{"compound": "SiO₂(101) surface (α-cristobalite) bearing 4.9 OH/nm² as single silanols", "system": "reaction O-Co(C5H5)* + N2H4 → O-Co(NHNH2)* + CpH (co-reactant's ligand exchange; following O-H* + CoCp2 → O-Co(C5H5)* + CpH; the grafted Co is bonded to one O and one OH of the surface), 1.63 nm² slab cell", "method": "transition-state theory on ωB97M-V//r2SCAN+rVV10", "remark": "r2SCAN+rVV10 missed its lab check on barriers; a lower path may exist; a spin crossing wasn't calculated; the reference surface isn't in its lowest form; this method's largest rise lies between other states", "log10 of the rate constant of crossing the barrier in s⁻¹ (from the adsorbed state, 100 °C)": -14.5, "log10 of the rate constant of crossing the barrier in s⁻¹ (from the adsorbed state, 200 °C)": -8.7, "log10 of the rate constant of crossing the barrier in s⁻¹ (from the adsorbed state, 300 °C)": -4.9, "log10 of the rate constant of crossing the barrier in s⁻¹ (from the adsorbed state, 400 °C)": -2.3}